When ilmenite-type MnNiO3 (-0.8% equibiaxial strain in (11-20)) is calculated with DFT (PBEsol) (remark: doubtful), the conduction-band effective mass is 2.71 m₀.
We ran DFT (PBEsol) on Mg1 O8 Si1 V2 (#38) (remark: doubtful) and found that its conduction-band effective mass is 1.96 m₀.